| compound | symmetry | case | theory | remark | surface energy [J/m^2] |
|---|---|---|---|---|---|
| SnSi6C | Cm | (010) surface, 3.6 Å film | HSE | doubtful: it includes the strain energy of another functional's geometry | 0.87 |
| Al6Ni2Co3Rh(001) slab | #12 | 12.2-Å-thick slab | GGA-PBEsol | - | 2.02 |
| Y2GeSb(001) slab | #63 | 6.1-Å-thick slab | HSE | doubtful: it includes the strain energy of another functional's geometry | 1.13 |
| Al4ZnAs4Se(11-20) slab | #160 | 4.0-Å-thick slab | sX-LDA | doubtful: it includes the strain energy of another functional's geometry | 0.71 |
| Al3NiIr2Y3(10-10) slab | #189 | 6.0-Å-thick slab | HSE | doubtful: it includes the strain energy of another functional's geometry | 1.58 |
| Mg2Ba(10-10) slab | #194 | 17.0-Å-thick slab | PET-MAD-S 1.6 (machine-learned potential) | - | 0.48 |
| ScNiAl2 | Cmcm | (001) surface, 16.6 Å film | r²SCAN | - | 2.08 |
| Sc4MgC2S(11-20) slab | #187 | 6.7-Å-thick slab | DFT-LDA | doubtful: it includes the strain energy of another functional's geometry | 1.61 |
| CuRbCl3(100) slab | #140 | 3.5-Å-thick slab | GGA-PBEsol | - | 0.13 |
| SnZrHf(100) slab | #129 | 6.1-Å-thick slab | N12 | - | 2.02 |
| Nb3B4(100) slab | #71 | 7.8-Å-thick slab | MS0 | doubtful: it includes the strain energy of another functional's geometry | 3.26 |
| FeSc4Te(001) slab | #15 | 5.1-Å-thick slab | r²SCAN | - | 1.14 |
| RuBa3N3(0001) slab | #176 | 10.9-Å-thick slab | MS1 | doubtful: it includes the strain energy of another functional's geometry | 0.46 |
| Na2KP(100) slab | #59 | 19.6-Å-thick slab | PBEsol+D3(BJ) | doubtful: it includes the strain energy of another functional's geometry | 0.70 |
| IrCo2Pt | R-3m | (11-20) surface, 7.9 Å film | SevenNet-0 (machine-learned potential) | - | 2.32 |
| WVO4 | Pbcn | (010) surface, 16.6 Å film | GGA-PBEsol | not the ground state | 1.62 |